{"formula": "zinc-blende GaP", "sg": "F-43m", "case": "Zn on Ga's site next to a vacancy of P, charge +2, atom: Ga with 3 P at 2.29 to 2.30 Å, 2.9 Å from the defect", "xc": "PBEsol ΔSCF on r2SCAN geometries", "remark": "such values missed their lab check, which had only other elements; one k-point can split like atoms by about 0.3 eV", "Ga 2p core-level shift (CLS) referenced to the ideal bulk crystal [eV]": 1.03}
{"formula": "amorphous In-Ga oxide (In:Ga = 1:2)", "case": "Ga atom (neighbours O at 1.84, 1.99, 2.12 and 2.15 Å; H at 1.58 Å; nearest metal Ga at 2.94 Å; 1.58 Å from the defect) at an O vacancy holding one H (charge +1; as H on metal; the missing O was bonded to 3 Ga; nearest metals Ga at 1.9 Å, Ga at 2.3 Å, Ga at 2.7 Å, Ga at 2.9 Å and Ga at 2.9 Å)", "xc": "r2SCAN ΔSCF", "remark": "not checked against measurements; a learned potential made the glass; without the cell's charged background, about 0.2 eV higher per unit of positive charge", "Ga 2p core-level binding energy shift relative to the Ga average in the defect-free film [eV]": -0.15}
{"formula": "a-InGaZnO (In:Ga:Zn = 1:1:2)", "case": "Ga atom (with a share of the trapped electrons; neighbours O at 1.85, 2.00 and 2.00 Å; nearest metal In at 2.67 Å; 3.93 Å from the defect) at interstitial H (charge -1; as a hydroxyl; nearest metals Zn at 2.5 Å, Zn at 2.6 Å, Zn at 2.6 Å, Zn at 2.6 Å and In at 2.7 Å)", "xc": "HSE06 ΔSCF on r2SCAN geometries", "remark": "not checked against measurements; a learned potential made the glass; it may ionize in a larger cell; metals trap two of the electrons, and in HSE06 such forms are almost never as stable as charge +1; includes a lasting rearrangement of the glass; without the cell's charged background, about 0.2 eV higher per unit of positive charge", "Ga 2p core-level binding energy shift relative to the Ga average in the defect-free film [eV]": -0.64}
{"formula": "a-Ga-Zn-O (cation ratio Ga:Zn = 1:1)", "case": "Ga atom (with a share of the trapped electrons; neighbours O at 1.92, 1.92 and 2.07 Å; nearest metal Zn at 2.36 Å; 3.43 Å from the defect) at interstitial H (charge -1; as a hydroxyl; nearest metals Ga at 2.4 Å, Zn at 2.5 Å, Zn at 2.5 Å, Ga at 2.8 Å and Ga at 3.0 Å)", "xc": "r2SCAN ΔSCF", "remark": "not checked against measurements; a learned potential made the glass; metals trap two of the electrons; without the cell's charged background, about 0.2 eV higher per unit of positive charge", "Ga 2p core-level binding energy shift relative to the Ga average in the defect-free film [eV]": -0.64}
{"formula": "a-In-Ga-O (cation ratio In:Ga = 1:5)", "case": "Ga atom (neighbours O at 1.83, 1.90, 2.12 and 2.24 Å; H at 1.58 Å; nearest metal Ga at 2.88 Å; 1.58 Å from the defect) at an O vacancy holding two H (charge +2; as one H on metal and a hydroxyl; the missing O was bonded to 3 Ga; nearest metals Ga at 1.9 Å, Ga at 2.2 Å, Ga at 2.3 Å, In at 3.5 Å and Ga at 3.7 Å)", "xc": "r2SCAN ΔSCF", "remark": "not checked against measurements; a learned potential made the glass; without the cell's charged background, about 0.2 eV higher per unit of positive charge", "Ga 2p core-level binding energy shift relative to the Ga average in the defect-free film [eV]": 0.19}
{"formula": "a-InGaZnO (In:Ga:Zn = 1:3:6)", "case": "Ga atom (with a share of the trapped electrons; neighbours O at 1.87, 1.87 and 1.94 Å; nearest metal Zn at 2.53 Å; 1.7 Å from the defect) at an O vacancy holding one H (charge -1; as H on metal; the missing O was bonded to 1 Ga and 3 Zn; nearest metals Zn at 1.5 Å, Ga at 1.7 Å, Zn at 2.0 Å, Zn at 2.3 Å and Ga at 3.5 Å)", "xc": "HSE06 ΔSCF on r2SCAN geometries", "remark": "not checked against measurements; a learned potential made the glass; metals trap two of the electrons, and in HSE06 such forms are almost never as stable as charge +1; without the cell's charged background, about 0.2 eV higher per unit of positive charge", "Ga 2p core-level binding energy shift relative to the Ga average in the defect-free film [eV]": -0.61}
{"formula": "amorphous Ga2O3", "case": "metal with a share of the trapped electrons at an O vacancy (charge 0)", "xc": "HSE06 ΔSCF on r2SCAN geometries", "remark": "not checked against measurements; a learned potential made the glass; some sites include a lasting rearrangement of the glass", "site-averaged Ga 2p CLS (62 Ga sites, site BE minus mean Ga BE in the defect-free film) [eV]": -0.38, "minimum Ga 2p core-level shift (CLS) across 62 Ga sites, referenced to the mean Ga binding energy in the defect-free film [eV]": -1.01, "shift in Ga 2p core-electron binding energy (ΔCEBE) from the Ga average of the film without defects, maximum of 62 gallium sites [eV]": 0.23, "Ga 2p ΔBE spread (1σ over the 62 selected sites that are Ga) [eV]": 0.32, "average Ga 2p binding energy shift of the 41 Ga atoms coordinated by 3 O, with respect to the Ga average in the defect-free film [eV]": -0.34, "average Ga 2p binding energy shift of the 19 Ga atoms coordinated by 4 O, with respect to the Ga average in the defect-free film [eV]": -0.46}
{"formula": "a-InGaZnO (In:Ga:Zn = 2:1:2)", "case": "Ga atom (with a share of the trapped electrons; neighbours O at 1.86, 1.95 and 1.98 Å; nearest metal In at 2.62 Å; 1.84 Å from the defect) at an O vacancy holding one H (charge -1; as H on metal; the missing O was bonded to 3 In and 1 Ga; nearest metals Ga at 1.8 Å, In at 2.2 Å, In at 2.4 Å, In at 2.5 Å and Ga at 3.4 Å)", "xc": "HSE06 ΔSCF on r2SCAN geometries", "remark": "not checked against measurements; a learned potential made the glass; it may ionize in a larger cell; metals trap two of the electrons, and in HSE06 such forms are almost never as stable as charge +1; without the cell's charged background, about 0.2 eV higher per unit of positive charge", "Ga 2p core-level binding energy shift relative to the Ga average in the defect-free film [eV]": -0.33}
{"formula": "amorphous InGaZnO4 capped with amorphous SiO2 (model no. 2)", "case": "Ga atom (bonded to 3 O at 1.78 to 1.83 Å and 1 Cl at 2.26 Å; bonded to the added Cl; 6.3 Å into the amorphous InGaZnO4 from the interface) at an O vacancy with added Cl (charge +1; 6.4 Å into the amorphous InGaZnO4 from the interface) in a stack", "xc": "r2SCAN ΔSCF on HSE06 geometries", "remark": "atoms' shifts narrowly missed their lab check; one small model of the interface; includes a wider rearrangement of the stack", "Ga 2p core-level shift relative to the same atom in the defect-free structure [eV]": 0.28}
{"formula": "SiO2/GaN stack with interfaces on the polar GaN faces", "case": "Ga atom (bonded to 1 F at 1.78 Å and 3 N at 1.93 to 1.95 Å; bonded to the added F; 0.8 Å into the GaN from the interface at the Ga face (0001) of GaN) at a Ga dangling bond (backed by three N) with added F (charge 0; at the interface at the Ga face (0001) of GaN) in a stack", "xc": "HSE06 ΔSCF", "remark": "atoms' shifts narrowly missed their lab check; one small model of the interface", "Ga 2p core-level shift relative to the same atom in the defect-free structure [eV]": 0.46}
{"formula": "a-InGaZnO (In:Ga:Zn = 3:1:2)", "case": "Ga atom (with a share of the trapped electrons; neighbours O at 1.86, 1.87 and 2.00 Å; nearest metal In at 2.68 Å; 2.76 Å from the defect) at interstitial H (charge -1; as a hydroxyl; nearest metals Zn at 2.6 Å, In at 2.8 Å, Ga at 2.8 Å, In at 2.8 Å and Zn at 2.9 Å)", "xc": "LAK ΔSCF on r2SCAN geometries", "remark": "not checked against measurements; a learned potential made the glass; it may ionize in a larger cell; metals trap two of the electrons, and in HSE06 such forms are almost never as stable as charge +1; without the cell's charged background, about 0.2 eV higher per unit of positive charge", "Ga 2p core-level binding energy shift relative to the Ga average in the defect-free film [eV]": -0.97}
{"formula": "a-InGaZnO (In:Ga:Zn = 2:1:1)", "case": "Ga atom (neighbours O at 1.79, 1.86, 1.87 and 1.92 Å; nearest metal In at 3.02 Å; 3.35 Å from the defect) at interstitial H (charge +1; as a hydroxyl; nearest metals Ga at 2.4 Å, Ga at 2.6 Å, Ga at 2.8 Å, In at 3.1 Å and Zn at 3.1 Å)", "xc": "LAK ΔSCF on r2SCAN geometries", "remark": "not checked against measurements; a learned potential made the glass; without the cell's charged background, about 0.2 eV higher per unit of positive charge", "Ga 2p core-level binding energy shift relative to the Ga average in the defect-free film [eV]": 0.10}
{"formula": "pseudomorphic Al0.25Ga0.75N on GaN(0001)", "case": "Ga atom (bonded to 3 N at 1.86 to 1.87 Å; 2.4 Å from the defect's centre; 3.4 Å into the GaN from the interface at the Ga face (0001) of GaN) at an N vacancy (charge +3; 4.2 Å into the GaN from the interface at the Ga face (0001) of GaN) in a stack", "xc": "HSE06 ΔSCF", "remark": "atoms' shifts narrowly missed their lab check; one small model of the interface; the alloy is an ordered stand-in", "Ga 2p CLS vs. the mean BE in the defect-free GaN interior [eV]": 1.98}
{"formula": "wurtzite GaN", "sg": "P63mc", "case": "In on Ga's site next to interstitial H, charge -1, atom: Ga with 1 H at 1.84 Å and 4 N at 1.95 to 2.01 Å, 1.8 Å from the defect", "xc": "HSE06 ΔSCF on r2SCAN geometries", "remark": "such values missed their lab check, which had only other elements", "Ga 2p core-level shift (CLS) referenced to the ideal bulk crystal [eV]": -0.75}
{"formula": "amorphous In-Ga oxide (In:Ga = 1:1)", "case": "Ga atom (with a share of the trapped electrons; neighbours O at 1.87, 1.95 and 1.96 Å; nearest metal In at 3.06 Å; 1.57 Å from the defect) at an O vacancy (charge 0; the missing O was bonded to 3 In and 1 Ga; nearest metals Ga at 1.6 Å, In at 2.1 Å, In at 2.3 Å, In at 2.6 Å and In at 3.2 Å)", "xc": "LAK ΔSCF on r2SCAN geometries", "remark": "not checked against measurements; a learned potential made the glass", "Ga 2p core-level binding energy shift relative to the Ga average in the defect-free film [eV]": -0.82}
{"formula": "a-InGaZnO (In:Ga:Zn = 3:2:1)", "case": "metal with a share of the trapped electrons at interstitial H (charge -1; with two electrons trapped on metals)", "xc": "r2SCAN ΔSCF", "remark": "not checked against measurements; a learned potential made the glass; without the cell's charged background, about 0.2 eV higher per unit of positive charge; most sites may ionize in a larger cell; some sites aren't minima in HSE06; some sites include a lasting rearrangement of the glass; most sites are probably less stable than at charge +1", "site-averaged Ga 2p CLS (5 Ga sites, site BE minus mean Ga BE in the defect-free film) [eV]": -0.76, "minimum Ga 2p core-level shift (CLS) across 5 Ga sites, referenced to the mean Ga binding energy in the defect-free film [eV]": -1.29, "shift in Ga 2p core-electron binding energy (ΔCEBE) from the Ga average of the film without defects, maximum of 5 gallium sites [eV]": -0.42}
{"formula": "amorphous Ga-Zn oxide (Ga:Zn = 2:1)", "case": "Ga atom (with a share of the trapped electrons; neighbours O at 1.85, 1.88 and 1.97 Å; nearest metal Ga at 2.65 Å; 1.42 Å from the defect) at an O vacancy (charge 0; the missing O was bonded to 2 Ga and 1 Zn; nearest metals Ga at 1.4 Å, Ga at 1.5 Å, Zn at 2.1 Å, Zn at 3.1 Å and Ga at 3.1 Å)", "xc": "r2SCAN ΔSCF", "remark": "not checked against measurements; a learned potential made the glass", "Ga 2p core-level binding energy shift relative to the Ga average in the defect-free film [eV]": -0.40}
{"formula": "amorphous InGaZnO4", "case": "Ga atom (with a share of the trapped electrons; neighbours O at 1.88, 1.95 and 2.03 Å; nearest metal Zn at 2.51 Å; 1.62 Å from the defect) at an O vacancy with one H 2.1 Å away (charge -1; as H on metal; the missing O was bonded to 1 Ga and 2 Zn; the metals nearest to the vacant site are Zn at 1.4 Å, Ga at 1.6 Å, Zn at 2.8 Å, Zn at 3.4 Å and Zn at 3.6 Å)", "xc": "LAK ΔSCF on r2SCAN geometries", "remark": "not checked against measurements; a learned potential made the glass; metals trap two of the electrons, and in HSE06 such forms are almost never as stable as charge +1; without the cell's charged background, about 0.2 eV higher per unit of positive charge", "Ga 2p core-level binding energy shift relative to the Ga average in the defect-free film [eV]": -0.72}
{"formula": "a-InGaZnO (In:Ga:Zn = 2:3:1)", "case": "Ga atom (neighbours O at 1.83, 1.84 and 1.88 Å; H at 1.62 Å; nearest metal Ga at 3.02 Å; 1.62 Å from the defect) at an O vacancy holding one H (charge +1; as H on metal; the missing O was bonded to 1 In and 2 Ga; nearest metals Ga at 1.8 Å, In at 1.9 Å, Ga at 2.8 Å, Ga at 3.3 Å and Ga at 3.4 Å)", "xc": "HSE06 ΔSCF on r2SCAN geometries", "remark": "not checked against measurements; a learned potential made the glass; without the cell's charged background, about 0.2 eV higher per unit of positive charge", "Ga 2p core-level binding energy shift relative to the Ga average in the defect-free film [eV]": 0.42}
{"formula": "Al2O3 on Al0.25Ga0.75N(0001)", "case": "Ga atom (bonded to 1 O at 1.88 Å, 2 N at 1.91 Å and 1 F at 1.92 Å; bonded to the added F; 0.8 Å into the Al0.25Ga0.75N from the interface at the Ga face (0001) of Al0.25Ga0.75N) at an N vacancy with added F (charge 0; 0.6 Å into the Al0.25Ga0.75N from the interface at the Ga face (0001) of Al0.25Ga0.75N) in a stack", "xc": "PBEsol ΔSCF on HSE06 geometries", "remark": "atoms' shifts narrowly missed their lab check; one small model of the interface; the glass has partly ordered", "Ga 2p core-level shift relative to the same atom in the defect-free structure [eV]": 0.53, "initial-state Ga 2p binding energy shift relative to the same atom in the defect-free structure [eV]": 0.48, "Ga 2p chemical shift due to final-state effects, relative to the same atom in the defect-free system [eV]": 0.05}
{"formula": "a-In-Ga-O (cation ratio In:Ga = 2:1)", "case": "Ga atom (neighbours O at 1.88, 1.89, 1.91, 1.92 and 2.15 Å; nearest metal Ga at 2.96 Å), defect-free, quenched sample 7", "xc": "HSE06 ΔSCF on r2SCAN geometries", "remark": "not checked against measurements; a learned potential made the glass", "Ga 2p core-level binding energy shift relative to the Ga average in the defect-free film [eV]": -0.44}
{"formula": "a-Ga-Zn-O (cation ratio Ga:Zn = 1:5)", "case": "nearest metal to an H on metal at an O vacancy holding one H (charge +1)", "xc": "r2SCAN ΔSCF", "remark": "not checked against measurements; a learned potential made the glass; without the cell's charged background, about 0.2 eV higher per unit of positive charge; some sites include a lasting rearrangement of the glass", "site-averaged Ga 2p CLS (10 Ga sites, site BE minus mean Ga BE in the defect-free film) [eV]": 0.30, "minimum Ga 2p core-level shift (CLS) across 10 Ga sites, referenced to the mean Ga binding energy in the defect-free film [eV]": -0.51, "shift in Ga 2p core-electron binding energy (ΔCEBE) from the Ga average of the film without defects, maximum of 10 gallium sites [eV]": 0.68, "site-averaged Zn 2p CLS (12 Zn sites, site BE minus mean Zn BE in the defect-free film) [eV]": 0.34, "minimum Zn 2p core-level shift (CLS) across 12 Zn sites, referenced to the mean Zn binding energy in the defect-free film [eV]": -0.06, "shift in Zn 2p core-electron binding energy (ΔCEBE) from the Zn average of the film without defects, maximum of 12 zinc sites [eV]": 0.77}
{"formula": "a-InGaZnO (In:Ga:Zn = 10:1:1)", "case": "Ga atom (with a share of the trapped electrons; neighbours O at 1.89, 1.94, 1.98 and 2.06 Å; nearest metal In at 2.71 Å; 2.72 Å from the defect) at an O vacancy holding one H (charge -1; as H on metal; the missing O was bonded to 4 In; nearest metals In at 2.0 Å, In at 2.5 Å, In at 2.5 Å, Ga at 2.7 Å and In at 3.2 Å)", "xc": "HSE06 ΔSCF on r2SCAN geometries", "remark": "not checked against measurements; a learned potential made the glass; it may ionize in a larger cell; metals trap two of the electrons, and in HSE06 such forms are almost never as stable as charge +1; includes a lasting rearrangement of the glass; without the cell's charged background, about 0.2 eV higher per unit of positive charge", "Ga 2p core-level binding energy shift relative to the Ga average in the defect-free film [eV]": -0.40}
{"formula": "Al2O3/In0.5Ga0.5As(001) stack (cation-terminated substrate)", "case": "Ga atom (bonded to 1 O at 1.83 Å and 2 As at 2.45 to 2.47 Å; 3.2 Å from the defect's centre; 0.6 Å into the In0.5Ga0.5As from the interface) at an O vacancy (charge +2; 0.8 Å into the amorphous Al2O3 from the interface) in a stack", "xc": "r2SCAN ΔSCF on HSE06 geometries", "remark": "atoms' shifts narrowly missed their lab check; one small model of the interface; the alloy is an ordered stand-in; atoms move off their sites", "Ga 2p core-level shift relative to the same atom in the defect-free structure [eV]": 0.42}